First-principles data

Within PBEsol-1/2, tetragonal Hf<sub>3</sub>GeO<sub>8</sub> (I-42m, tetragonal) is found to have a PBEsol-1/2 band gap indirectness (E<sub>dir</sub> − E<sub>g</sub>) of 0.10 eV.

Within PBEsol-1/2, BaGa2As2 (P21/c) is found to have a PBEsol-1/2 band gap indirectness (E<sub>dir</sub> − E<sub>g</sub>) of 0.12 eV.